{"compound": "tetragonal LiEu2Zn", "space_group": "P4/mmm", "method": "r²SCAN+rVV10", "volume [Å³ per atom]": 28}
{"compound": "monoclinic Ti6CN", "space_group": "C2", "method": "DFT (r2SCAN)", "enthalpy of formation [eV/atom]": -0.7}
{"compound": "monoclinic Dy5SiS5", "space_group": "C2/m", "method": "DFT (r2SCAN)", "shear modulus [GPa]": 51, "Young's modulus of elasticity [GPa]": 125}
{"compound": "orthorhombic Ru2Ge3", "space_group": "Pbcn", "system": "F(i)", "method": "DFT (r2SCAN)", "volume change on inserting one F atom [Å^3]": 17.7, "change in total cell magnetisation on addition of one fluorine atom [μB]": 1}
{"compound": "trigonal Fe2Co3Si", "space_group": "P-3m1", "system": "(0001) surface plane", "method": "DFT (r2SCAN)", "surface energy per unit area [J/m2]": 2.6}
{"compound": "tetragonal Fe4Al3Ge", "space_group": "P4/mmm", "system": "(001) surface plane", "method": "DFT (r2SCAN)", "surface energy per unit area [J/m2]": 1.3}
{"compound": "SrLaFeO4", "space_group": "I4mm", "system": "(110) surface", "method": "the study of adsorption in HSE06+D4 (starting from r²SCAN's structures)", "OH adsorption energy (HSE06+D4) [eV]": 0.08}
{"compound": "triclinic Cu16In7Al8SbSe16S16", "space_group": "P1", "method": "r²SCANh", "crystal density [g/cm³]": 4.77, "decomposition energy ΔEd (compound minus competing phases) [meV/atom]": 55}
{"compound": "tetragonal CaY2O2", "space_group": "I4/mmm", "system": "(105) surface plane", "method": "r²SCAN+rVV10", "work function [eV]": 3.0}
{"compound": "tetragonal CaCo2Si3", "space_group": "I4/mmm", "system": "(114) surface plane, no spin", "method": "DFT (r2SCAN)", "surface energy per unit area [J/m2]": 1.5}
{"compound": "monoclinic PdGe2Si21O48", "space_group": "C2", "method": "DFT (r2SCAN)", "crystal density [g/cm³]": 2.88, "decomposition energy ΔEd (compound minus competing phases) [meV/atom]": 64, "crystal binding energy relative to isolated atoms [eV/atom]": 6.17}
{"compound": "monoclinic Hf3ZrO", "space_group": "Cm", "method": "r²SCAN+rVV10", "shear modulus [GPa]": 65, "Young's modulus of elasticity [GPa]": 169}
{"compound": "ZnTa2O6", "space_group": "Pbcn", "measured": "band gap = 4.36 eV", "method": "hybrid DFT (HSE06)", "calculated VBM–CBM gap [eV]": 4.8}
{"compound": "PtGaSn", "space_group": "P4/nmm", "method": "r²SCAN+rVV10", "volume [Å³ per atom]": 20}
{"compound": "orthorhombic BaZnAl", "space_group": "Cmcm", "method": "optB86b-vdW", "crystal density [g/cm³]": 4.23, "decomposition energy ΔEd (compound minus competing phases) [meV/atom]": 52, "electronic density of states at the Fermi level N(EF) [per eV per atom]": 0.59}
{"compound": "Sc3Pt5", "space_group": "P-62m", "method": "DFT (r2SCAN)", "crystal density [g/cm³]": 13.07, "decomposition energy ΔEd (compound minus competing phases) [meV/atom]": 52, "crystal binding energy relative to isolated atoms [eV/atom]": 6.25, "electronic density of states at the Fermi level N(EF) [per eV per atom]": 0.57}